First-principles data

Formula & Case & Theory & Remark & Result \\
\hline
gallium nitride & P_N-Fe_Ga pair, spin-5/2 defect with charge 0 in a roughly C_3v configuration & DD-PBE0 on HSE06 geometries & - & sum of Fe atomic spin populations 3.94 electrons; sum of Ga atomic spin populations 0.17 electrons; sum of N atomic spin populations 0.70 electrons; sum of P atomic spin populations 0.19 electrons \\
beta-gallium oxide & Zn_Ga-Fe_Ga pair, charge +2, spin 3, on the Ga site with 4 O at a mean 1.84 Å and the Ga site with 6 O at a mean 2.00 Å, about C1 symmetry & HSE & the ground state is unsure & sum of Fe atomic spin populations 3.61 electrons; sum of Ga atomic spin populations -0.01 electrons; sum of O atomic spin populations 2.40 electrons; sum of Zn atomic spin populations 0.01 electrons \\
indium phosphide & Fe_In, q = -1, S = 2, ~D_2d & HSE & - & sum of Fe atomic spin populations 3.67 electrons; sum of In atomic spin populations 0.13 electrons; sum of P atomic spin populations 0.20 electrons \\
rutile germanium dioxide & Fe_Ge, charge -1, spin 5/2, about D2h symmetry & DD-PBE0 on HSE06 geometries & - & sum of Fe atomic spin populations 4.31 electrons; sum of Ge atomic spin populations 0.03 electrons; sum of O atomic spin populations 0.66 electrons \\